DFT results

According to HSE06, BeZn4SSe4 (R3m) has a volume of 21.3 Å³ per atom.